Calculated properties

Q: What does PBEsol on HSE06 geometries give for a native phosphorus interstitial in zinc-blende indium phosphide (charge 0, spin 1/2, about Cs symmetry, nucleus: P with 1 P at 2.13 Å and 3 In at 2.52 to 2.62 Å, 2.13 Å from the atom with the most spin) (remark: the isotropic part lacks core polarization; in a test radical the isotropic part was over 25% off the all-electron value)?
A: The isotropic ³¹P hyperfine coupling a is 16.1 MHz and the axial ³¹P hyperfine coupling b (A∥ = a + 2b) is 66.8 MHz.

Task: estimate the DFT-HSE06 result for the oxygen-phosphorus pair (O(i)–P(Si)) in α-quartz silica (charge 0, spin 1/2, about C2 symmetry, nucleus: P with 5 O at 1.57 to 1.65 Å, part of the defect, 1.57 Å from the atom with the most spin) (remark: the isotropic part lacks core polarization).
Answer: isotropic ³¹P hyperfine coupling a -109 MHz and axial ³¹P hyperfine coupling b (A∥ = a + 2b) -1.38 MHz